Computed values

| Formula | Case | Functional | Remark | Reaction threshold energy from thermochemistry at 0 K [eV] |
|---|---|---|---|---|
| gas-phase dissociative electron attachment e⁻ + GeMe2(NH2)2 → GeMe2(NH2) + NH2⁻ | - | ωB97M-V//ωB97X-D3(BJ) | not checked against measurements | 3.05 |
| gas-phase dissociative electron attachment e⁻ + Si(NMe2)3(OMe) → Si(NMe2)3⁻ + OCH3 | - | ωB97M-V//ωB97X-D3(BJ) | not checked against measurements | 4.11 |
| F⁻ + C₂H₄⁺ ion-pair channel of gas-phase CH₂FCH₂ under electron impact | parent molecule: 2-fluoroethyl radical | PBE0-D3(BJ)//ωB97X-D3(BJ) | not checked against measurements | 9.14 |
| gas-phase electron-impact dissociative ionization e + PHBr → PH⁺ + Br + 2e | - | ωB97M-V//ωB97X-D3(BJ) | not checked against measurements | 12.69 |
| gas-phase ion-pair formation e⁻ + CuCp(N2) → Cu(N2)⁺ + Cp⁻ + e⁻ | - | B2GP-PLYP-D3(BJ)//ωB97X-D3(BJ) | not checked against measurements | 8.49 |
| fragmentation of an isolated Fe(CO)₃(OH₂) molecule into Fe(CO)₃⁻ and H₂O upon electron attachment | - | B2GP-PLYP-D3(BJ)//ωB97X-D3(BJ) | not checked against measurements; spin-contaminated; a ground state's spin is unsure | -1.18 |
| gas-phase dissociative electron attachment e⁻ + PMe2(SMe) → PMe2 + SMe⁻ | - | ωB97M-V//ωB97X-D3(BJ) | not checked against measurements | 1.08 |
| loss of F⁻ from CH₂FO on gas-phase electron attachment to leave neutral HCHO | parent molecule: fluoromethoxy radical | r²SCAN-D4//ωB97X-D3(BJ) | not checked against measurements | -1.13 |
| the gas-phase ion-pair formation e⁻ + SbClBr2 → SbBr2⁺ + Cl⁻ + e⁻ | - | PBE0-D3(BJ)//ωB97X-D3(BJ) | not checked against measurements | 7.87 |
| the gas-phase dissociative ionization e⁻ + SiHMe2 → SiHMe + CH3⁺ + 2 e⁻ | - | PBE0-D3(BJ)//ωB97X-D3(BJ) | not checked against measurements | 12.88 |
| electron-attachment-induced fragmentation of vapor-phase SiBrI₂ into SiI₂⁻ and neutral Br | - | PBE0-D3(BJ)//ωB97X-D3(BJ) | not checked against measurements | 0.59 |
| loss of O⁻ from TeO₂(OH)₂ on gas-phase electron attachment to leave neutral TeO(OH)₂ | - | r²SCAN-D4//ωB97X-D3(BJ) | not checked against measurements | 0.75 |
| Cl⁺ fragment ion production via e⁻ + ZnCl(NH₂) → Zn(NH₂) + Cl⁺ + 2e⁻ in the gas phase | - | r²SCAN-D4//ωB97X-D3(BJ) | not checked against measurements | 17.58 |
| gas-phase dissociative ionization e⁻ + Sb(NMe2)3 → Sb(NMe2)2 + NMe2⁺ + 2 e⁻ | - | r²SCAN-D4//ωB97X-D3(BJ) | not checked against measurements; a ground state's spin is unsure; the ion is taken intact, though it has a lower isomer | 10.68 |
| gas-phase dissociative electron attachment e⁻ + Ta(iPr)F4 → Ta(iPr)F3 + F⁻ | - | B2GP-PLYP-D3(BJ)//ωB97X-D3(BJ) | not checked against measurements | 2.75 |
| gas-phase dissociative electron attachment e⁻ + PMe2(iPr) → PMe(iPr) + CH3⁻ | - | CCSD(T)//ωB97X-D3(BJ) | not checked against measurements | 3.08 |
| Cl⁻ + NbFCl₃⁺ ion-pair channel of gas-phase NbFCl₄ under electron impact | - | B2GP-PLYP-D3(BJ)//ωB97X-D3(BJ) | not checked against measurements | 7.42 |
| gas-phase dissociative electron attachment e⁻ + SnMe3(CH2tBu) → SnMe3⁻ + CH2tBu | - | PBE0-D3(BJ)//ωB97X-D3(BJ) | not checked against measurements | 1.29 |
| the gas-phase dissociative electron attachment e⁻ + InCl2(OH) → InCl(OH)⁻ + Cl | - | B2GP-PLYP-D3(BJ)//ωB97X-D3(BJ) | not checked against measurements | 0.68 |
| Cl⁺ fragment ion production via e⁻ + PtCl₂(CO)₂ → PtCl(CO)₂ + Cl⁺ + 2e⁻ in the gas phase | - | r²SCAN-D4//ωB97X-D3(BJ) | not checked against measurements | 16.40 |
| electron-impact fragmentation of Sr(O₂CH)₂ gas into the positive ion Sr(O₂CH)⁺ and the negative ion O₂CH⁻ | - | r²SCAN-D4//ωB97X-D3(BJ) | not checked against measurements | 7.21 |
| gas-phase dissociative ionization e⁻ + S(OH)(OiPr) → S(OiPr) + OH⁺ + 2 e⁻ | - | CCSD(T)//ωB97X-D3(BJ) | not checked against measurements | 16.00 |
| gas-phase dissociative electron attachment e⁻ + Sn(O)Me2 → SnMe2 + O⁻ | - | r²SCAN-D4//ωB97X-D3(BJ) | not checked against measurements | 2.31 |
| gas-phase dissociative ionization e⁻ + SnMe3Cl → SnMe3 + Cl⁺ + 2 e⁻ | - | CCSD(T)//ωB97X-D3(BJ) | not checked against measurements | 17.17 |
| loss of Cl⁻ from TiF₂Cl₂ on gas-phase electron attachment to leave neutral TiF₂Cl | - | PBE0-D3(BJ)//ωB97X-D3(BJ) | not checked against measurements | 0.39 |
| gas-phase dissociative ionization e⁻ + WPhF5 → WF5 + Ph⁺ + 2 e⁻ | - | PBE0-D3(BJ)//ωB97X-D3(BJ) | not checked against measurements | 10.71 |
| loss of F⁻ from BF(NH₂) on gas-phase electron attachment to leave neutral B(NH₂) | - | PBE0-D3(BJ)//ωB97X-D3(BJ) | not checked against measurements | 2.54 |
| the gas-phase dissociative electron attachment e⁻ + MoF4(OH) → MoF4 + OH⁻ | - | ωB97M-V//ωB97X-D3(BJ) | not checked against measurements | 1.56 |
| I⁻ + NI₂⁺ ion-pair channel of gas-phase NI₃ under electron impact | - | ωB97M-V//ωB97X-D3(BJ) | not checked against measurements; a ground state's spin is unsure | 6.95 |
| loss of H⁻ from WH₂F₂ on gas-phase electron attachment to leave neutral WHF₂ | - | r²SCAN-D4//ωB97X-D3(BJ) | not checked against measurements; a ground state's spin is unsure | 2.33 |
| the gas-phase dissociative ionization e⁻ + PtO(OH)2 → PtO(OH)⁺ + OH + 2 e⁻ | - | B2GP-PLYP-D3(BJ)//ωB97X-D3(BJ) | not checked against measurements | 11.70 |
| gas-phase electron-impact dissociative ionization e + CCl₃I → CCl₂I⁺ + Cl + 2e | - | B2GP-PLYP-D3(BJ)//ωB97X-D3(BJ) | this method's mean absolute error is over its lab check's limit | 10.54 |